First-principles data

| crystal | case | method | remark | energetically favoured charge state with the Fermi level at the valence-band maximum of single-layer WS2 [e] | energetically most favourable defect charge with the Fermi level at the CB edge of a single WS2 layer [e] |
|---|---|---|---|---|---|
| S vacancy with 2 H atoms added near the interface between amorphous HfO2 and monolayer WS2 | at a depth of 1.5 Å in single-layer WS2 from interface 1 | HSE06+D3(BJ) | one site in one model; shallow levels aren't counted; the passivant doesn't stay bonded at the defect; its depth differs with its charge | 2 | -1 |